Simulation summary

| compound | space group | system | functional | result |
|---|---|---|---|---|
| tetragonal K2LiIrCl6 | I4/m | in the unit cell of Rb2LiIrCl6 | GGA-PBEsol | wavenumber of the lowest-lying optical phonon at the Brillouin zone centre (negative if imaginary) -27.12 1/cm |
| MgZr2Rh3 | P4/mmm | on the lattice of MgTi2Rh3 | HSE06 hybrid DFT | electronic DOS in a window of about ±0.2 eV centered on the Fermi energy 0.469 states/eV per atom |